{"formula": "ordered Si0.5Ge1.5N2O", "sg": "P1, triclinic", "case": "+1.5% biaxial strain in the (001) plane", "xc": "SevenNet-0 (machine-learned potential)", "strain energy [meV/atom]": 3.725, "mean biaxial stress (tension positive) [GPa]": 2.894}
{"formula": "Pd3TeSSe4", "sg": "P3m1, trigonal", "xc": "DFT (LDA)", "density of states within about 0.2 eV of the Fermi energy [states/eV per atom]": 0.443}
{"formula": "LaIrSbO6", "sg": "P-31m, trigonal", "xc": "MS1", "remark": "doubtful: it includes the strain energy of another functional's geometry", "total energy with respect to the P312-ordered phase [meV/atom]": 30.16}
{"formula": "C10H6O6", "sg": "C2/c, monoclinic", "xc": "r²SCAN+D4", "theoretical smallest direct gap [eV]": 2.551}
{"formula": "TaCo", "sg": "P4/nmm, tetragonal", "xc": "DFT-r2SCAN", "mean atomic volume [Å³/atom]": 14.6}
{"formula": "SiP2O7", "sg": "P63/m, hexagonal", "xc": "DFT (LDA)", "theoretical E_gap [eV]": 6.20}
{"formula": "ScIrCo2", "sg": "P4/mmm, tetragonal", "xc": "MACE-MPA-0 (machine-learned potential)", "G_Hill [GPa]": 52.32, "E_VRH [GPa]": 141.1, "elastic constant C11 [GPa]": 212.1, "elastic constant C12 [GPa]": 154.9, "elastic constant C13 [GPa]": 136.9, "elastic constant C33 [GPa]": 156.7}
{"formula": "PdB", "sg": "Cmcm, orthorhombic", "xc": "PBEsol+DMFT", "largest lasting magnetic moment of any d shell in the paramagnetic regime [μB]": 0.021, "largest instantaneous d-shell moment m_inst [μB]": 0.857, "QP mass enhancement": 1.038}
{"formula": "Ge7SSe5Te", "sg": "R3m, rhombohedral", "xc": "DFT-HSE06", "theoretical smallest direct gap [eV]": 0.916}
{"formula": "Mo3VO8", "sg": "Pmm2, orthorhombic", "xc": "MS1", "remark": "doubtful", "theoretical E_gap [eV]": 0.00}
{"formula": "Ti2MnRh2PdGa2", "sg": "P-4m2, tetragonal", "xc": "DFT-r2SCAN", "density of states within about 0.2 eV of the Fermi energy [states/eV per atom]": 0.312, "G_Hill [GPa]": 84.59, "E_VRH [GPa]": 223.0, "elastic constant C11 [GPa]": 326.6, "elastic constant C12 [GPa]": 117.2, "elastic constant C13 [GPa]": 171.3}
{"formula": "Nb3W3Mo2", "sg": "Cmm2, orthorhombic", "case": "+2% uniaxial strain along [100]", "xc": "DFT-r2SCAN", "mean atomic volume [Å³/atom]": 16.7}